Computed values

Mn₃WB₄ (space group Pm) was studied in r2SCAN, where its volume per atom equals 9.1 Å³/atom.
Within r2SCAN, PdCuF₆ (space group R-3) is found to have a volume per atom of 11.9 Å³/atom.
Within r2SCAN, RhO(OH) (rhodium(III) oxide hydroxide) (space group Fdd2) is found to have a volume per atom of 8.2 Å³/atom.
Na5Mn6Pd12O36 (space group Cm) was studied in r2SCAN+U, where its volume per atom equals 12.6 Å³/atom.